First-principles data

Compound & System & Functional & Remark & Result \\
\hline
hydroxylated m-ZrO2(-111) surface (4.5 bridging OH/nm²) & reaction O-H* + SiMe3(NMe2) → O-SiMe3* + HNMe2 (SiMe3(NMe2) = (dimethylamino)trimethylsilane), 1.33 nm² supercell, gas pressure 10 Pa & transition-state theory on optB88-vdW//r²SCAN+rVV10 & r2SCAN+rVV10 missed its lab check on sticking probabilities; includes a rearrangement of the surface & log10 of the net rate per site in s⁻¹, ignoring competing reactions (150 °C) -0.1; log10 of the net rate per site in s⁻¹, ignoring competing reactions (250 °C) -0.6; log10 of the net rate per site in s⁻¹, ignoring competing reactions (350 °C) -1.0; log10 of the net rate per site in s⁻¹, ignoring competing reactions (450 °C) -1.2 \\
amorphous Al2O3 with 7.2 OH per nm² & reaction O-H* + Ru(tmm)(CO)3 → O-Ru(CO)3(tmm·H)* (Ru(tmm)(CO)3 = tricarbonyl(trimethylenemethane)ruthenium) at a full inhibitor layer of bis(dimethylamino)dimethylsilane (bound by SiMe2(NMe2)2 + H* → SiC4H12N* + C2H7N; 1.8 per nm²), less one molecule per cell,, 1.11 nm² cell, gas at 10 Pa & transition-state theory on optB88-vdW//r²SCAN+rVV10 & not checked against measurements; no saddle was found; one patch of a glass that a learned potential made; the product can fall back, so it assumes a further step that takes 1 s; the products lie above the transition state; the slab has a lower form; with estimated vibrations & log10 of the net rate per site in s⁻¹, ignoring competing reactions (150 °C) -12.0; log10 of the net rate per site in s⁻¹, ignoring competing reactions (250 °C) -12.4; log10 of the net rate per site in s⁻¹, ignoring competing reactions (350 °C) -12.7 \\
clean Ru(0001) surface & reaction Hf(OtBu)4 → Hf(OtBu)3* + OtBu* (Hf(OtBu)4 = tetrakis(tert-butoxo)hafnium) at a full inhibitor layer of pyridine (bound by pyridine → pyridine*; 2.5 per nm²), 1.57 nm² supercell, gas pressure 10 Pa & transition-state theory on optB88-vdW//r²SCAN+rVV10 & not checked against measurements; the inhibitors move aside, over an unknown barrier; the product can fall back, so it assumes a further step that takes 1 s; with estimated vibrations & log10 of the net rate per site in s⁻¹, ignoring competing reactions (150 °C) -19.7; log10 of the net rate per site in s⁻¹, ignoring competing reactions (250 °C) -19.3; log10 of the net rate per site in s⁻¹, ignoring competing reactions (350 °C) -19.0 \\
amorphous SiO2 with 4.1×10¹⁴ OH/cm² & reaction O-H* + Ir(acac)3 → O-Ir(acac)2* + Hacac (Ir(acac)3 = tris(acetylacetonato)iridium) at a full inhibitor layer of (dimethylamino)trimethylsilane (bound by SiMe3(NMe2) + H* → SiC3H9* + C2H7N; 2.8 per nm²), less one molecule per cell,, 1.45 nm² supercell, gas pressure 10 Pa & transition-state theory on optB88-vdW//r²SCAN+rVV10 & not checked against measurements; from a constrained structure, not a true saddle; one patch of a glass that a learned potential made; the slab has a lower form; the top may be a constrained point on the way into the layer; with estimated vibrations & log10 of the net rate per site in s⁻¹, ignoring competing reactions (150 °C) -15.7; log10 of the net rate per site in s⁻¹, ignoring competing reactions (250 °C) -13.6; log10 of the net rate per site in s⁻¹, ignoring competing reactions (350 °C) -12.1 \\
clean Cu(111) surface & reaction Ru(tmm)(CO)3 → Ru(tmm)(CO)2* + CO* (Ru(tmm)(CO)3 = tricarbonyl(trimethylenemethane)ruthenium) at a full inhibitor layer of benzotriazole (bound by benzotriazole → C6H4N3* + ½ H2; 4.7 per nm²), less one molecule per cell,, 1.48 nm² supercell, gas pressure 10 Pa & transition-state theory on r²SCAN+rVV10 & not checked against measurements; the inhibitors move aside, over an unknown barrier; the product can fall back, so it assumes a further step that takes 1 s; with estimated vibrations & log10 of the net rate per site in s⁻¹, ignoring competing reactions (150 °C) -27.9; log10 of the net rate per site in s⁻¹, ignoring competing reactions (250 °C) -25.1; log10 of the net rate per site in s⁻¹, ignoring competing reactions (350 °C) -23.2 \\
amorphous Si3N4, surface groups: 4.3 NH2/nm² + 4.3 NH/nm² & reaction N-H* + Hf(MeCp)2Me(OMe) → N-Hf(MeCp)2Me* + MeOH (Hf(MeCp)2Me(OMe) = methoxo(methyl)bis(methylcyclopentadienyl)hafnium) at a full inhibitor layer of acetic acid (bound by AcOH + NH2* → C2H3O2* + NH3; 4.3 per nm²), 1.16 nm² supercell, gas pressure 10 Pa & transition-state theory on rev-vdW-DF2//r²SCAN+rVV10 & not checked against measurements; a spectator ligand has slipped on or left its metal; its edge-sharing tetrahedra may be unusually reactive; one patch of a glass that a learned potential made; the slab has a lower form; with estimated vibrations & log10 of the net rate per site in s⁻¹, ignoring competing reactions (150 °C) -26.4; log10 of the net rate per site in s⁻¹, ignoring competing reactions (250 °C) -22.4; log10 of the net rate per site in s⁻¹, ignoring competing reactions (350 °C) -19.6 \\
clean W(110) surface & reaction HfCp(OMe)3 → C8H13HfO3* + H* (by C-H scission; HfCp(OMe)3 = (cyclopentadienyl)trimethoxohafnium) at a full inhibitor layer of (dimethylamino)trimethylsilane (bound by SiMe3(NMe2) → SiC5H14N* + ½ H2; 2.0 per nm²), 1.48 nm² supercell, gas pressure 10 Pa & transition-state theory on rev-vdW-DF2//r²SCAN+rVV10 & not checked against measurements; assumes that the H is carried off; the inhibitors move aside, over an unknown barrier; with estimated vibrations & log10 of the net rate per site in s⁻¹, ignoring competing reactions (150 °C) -11.2; log10 of the net rate per site in s⁻¹, ignoring competing reactions (250 °C) -10.5; log10 of the net rate per site in s⁻¹, ignoring competing reactions (350 °C) -10.0 \\
bare Mo(110) & reaction Ru(EtCp)2 → Ru(EtCp)* + EtCp* (Ru(EtCp)2 = bis(ethylcyclopentadienyl)ruthenium) at a full inhibitor layer of butanal (bound by butanal → C4H7O* + ½ H2; 5.9 per nm²), 1.54 nm² cell, gas at 10 Pa & transition-state theory on r²SCAN+rVV10 & not checked against measurements; a structure isn't fully relaxed; from a constrained structure, not a true saddle; the final products' energy is unknown; with estimated vibrations & log10 of the net rate per site in s⁻¹, ignoring competing reactions (150 °C) -96.2; log10 of the net rate per site in s⁻¹, ignoring competing reactions (250 °C) -78.1; log10 of the net rate per site in s⁻¹, ignoring competing reactions (350 °C) -65.8 \\